{"compound": "amorphous HfO2 with 6.7 OH per nm²", "system": "F atom (bonded to S; F-S 1.66 Å) of intact adsorbed SF4, coverage 0.84 per nm²", "method": "r²SCAN ΔSCF on r²SCAN+rVV10 geometries", "remark": "not checked against measurements; one small patch, and a learned potential made the glass", "F 1s XPS chemical shift with respect to the F atom of gas-phase SF4 that is bound to S and lies 1.66 Å from its non-hydrogen neighbour [eV]": -1.21, "initial-state part of the F 1s shift (relative to F bonded to S in gaseous SF4, 1.66 Å from its heavy neighbour) [eV]": 0.59, "final-state (screening) part of the F 1s shift (relative to F bonded to S in gaseous SF4, 1.66 Å from its heavy neighbour) [eV]": -1.80}